Calculated properties

crystal & space group & case & functional & result \\
\hline
orthorhombic CuAl$_{2}$PN$_{4}$ & Pmc2$_{1}$, orthorhombic & - & DFT-r2SCAN & total magnetic moment per atom 0.0 μB per atom \\
(1 1 0) tetragonal Cr$_{2}$NbO$_{6}$ surface & P4$_{2}$/mnm, tetragonal & - & RPBE & E$_{ad}$ of H using RPBE -1.09 eV \\
tetragonal MgZnSi$_{2}$P$_{4}$ & I-4, tetragonal & - & LAK & volume 20 Å3/atom \\
(1 0 0) orthorhombic Mg$_{2}$GeS$_{4}$ surface & Pnma, orthorhombic & against: water & DFT-r2SCAN & depth of the valence band maximum below the vacuum level in semilocal DFT 7.20 eV; semilocal EA 4.42 eV \\
tetragonal RbNa$_{2}$Th$_{6}$Mg$_{8}$P$_{8}$N$_{6}$H & I4/mmm, tetragonal & - & DFT-r2SCAN & calculated E$_{g}$^dir 1.69 eV \\
monoclinic LaV$_{3}$O$_{9}$ & P2$_{1}$/m, monoclinic & - & DFT-HSE06 & ΔE$_{f}$ -2.7 eV/atom \\
YInS2 & R-3m & - & r2SCAN+rVV10 & shear modulus μ 27 GPa; modulus of elasticity 69 GPa \\
monoclinic Bi$_{2}$AsS$_{2}$ & C2/m, monoclinic & - & DFT-HSE06 & calculated E$_{g}$^dir 0.68 eV \\
monoclinic WMoO$_{6}$ & P2$_{1}$/c, monoclinic & - & r2SCAN+rVV10 & bulk modulus K 48 GPa \\
orthorhombic Sn$_{3}$I$_{4}$Br$_{2}$ & Fdd2, orthorhombic & - & r2SCAN+rVV10 & total magnetic moment per atom 0.0 μB per atom \\
trigonal TlCu$_{3}$O$_{2}$ & P-3m1, trigonal & - & r2SCAN+rVV10 & ΔE$_{f}$ -0.5 eV/atom \\
monoclinic BeAl$_{2}$SiO$_{6}$ & C2, monoclinic & - & r2SCAN+rVV10 & bulk modulus K 218 GPa \\
trigonal Mn$_{2}$TiN$_{3}$ & P-3m1, trigonal & - & DFT-r2SCAN & total magnetic moment per atom 0.0 μB per atom \\
SrAu2SnSe4 & C2221 & - & DFT-r2SCAN & volume 28 Å3/atom \\
Ba3Ir2O9 & P63/mmc & - & DFT-r2SCAN & bulk modulus K 64 GPa \\
(3 0 2) triclinic MgMo$_{9}$Zn$_{7}$Al$_{18}$Ge surface & P1, triclinic & - & DFT-r2SCAN & E$_{surf}$ 1.7 J m-2 \\